DFT results

## CrPS2 (space group C2/m)
DFT-HSE06 results
theoretical VBM–CBM gap: 0.00 eV

## CuCo2Ti3 (space group P4/mmm), +1.5% shear strain between [001] and [100]
DFT-PBEsol results
theoretical VBM–CBM gap: 0.00 eV

## Al4Fe5V (space group P4/mmm)
DFT-r2SCAN results
theoretical VBM–CBM gap: 0.00 eV

## Ba5As2OSe (space group P4/mmm)
TPSSh results
theoretical VBM–CBM gap: 1.16 eV